DFT results

According to r2SCAN on r2SCAN+rVV10 geometries, reacted InMe3 (split into CH3In (on Pd) and 2 × CH3 (on Pd)) on clean Pd(111) (surface concentration Γ = 0.95 nm⁻²) (remark: other products may be lower) has a Φ (with adsorbate) of 4.47 eV.
According to r2SCAN on r2SCAN+rVV10 geometries, intact adsorbed H2O2 on clean Cu(100) (surface concentration Γ = 0.99 nm⁻²) (remark: at best metastable, as a reacted form is lower) has a Φ (with adsorbate) of 4.09 eV.
At the r2SCAN on r2SCAN+rVV10 geometries level, intact adsorbed Al(NMe2)3 on Ru(0001) with 1 ML of H in fcc sites (surface concentration Γ = 0.99 nm⁻²) (remark: a bond of the surface opens) shows a Φ (with adsorbate) of 4.13 eV.
According to r2SCAN on r2SCAN+rVV10 geometries, intact adsorbed SiMe3Cl on bare Ta(110) (coverage 0.81 per nm²) (remark: at best metastable, as a reacted form is lower) has a Φ (with adsorbate) of 3.33 eV.
According to r2SCAN on r2SCAN+rVV10 geometries, intact adsorbed GaMe3 on clean Co(0001) (surface concentration Γ = 1.19 nm⁻²) (remark: at best metastable, as a reacted form is lower) has a Φ (with adsorbate) of 4.58 eV.
According to r2SCAN on r2SCAN+rVV10 geometries, intact adsorbed Ru(acac)3 on clean Mo(110) (surface concentration Γ = 0.65 nm⁻²) (remark: partly dissociated, with a bond stretched by over 18%; at best metastable, as a reacted form is lower) has a Φ (with adsorbate) of 3.37 eV.